We ran DFT-r2SCAN on monoclinic Ca8 In2 Rh1 (C2/m, monoclinic) and found that its absorption cross section per particle volume (C_abs/V) for a small sphere immersed in water, 400 to 700 nm is 31 μm²/μm³ and its absorption cross section per particle volume (C_abs/V) for a small sphere immersed in water, 700 to 1350 nm is 6.4 μm²/μm³.
When orthorhombic Au1 Ga2 Zn6 (Immm, orthorhombic) is calculated with DFT-r2SCAN, the absorption cross section per particle volume (C_abs/V) for a small sphere immersed in water, 400 to 700 nm is 12 μm²/μm³ and the absorption cross section per particle volume (C_abs/V) for a small sphere immersed in water, 700 to 1350 nm is 2.0 μm²/μm³.
When cubic In1 Mn4 Nb1 (F-43m, cubic) is calculated with DFT-r2SCAN, the absorption cross section per particle volume (C_abs/V) for a small sphere immersed in water, 400 to 700 nm is 13 μm²/μm³ and the absorption cross section per particle volume (C_abs/V) for a small sphere immersed in water, 700 to 1350 nm is 3.6 μm²/μm³.
When Heusler Pd2HfAl is calculated with DFT-r2SCAN, the absorption cross section per particle volume (C_abs/V) for a small sphere immersed in water, 400 to 700 nm is 22 μm²/μm³ and the absorption cross section per particle volume (C_abs/V) for a small sphere immersed in water, 700 to 1350 nm is 6.2 μm²/μm³.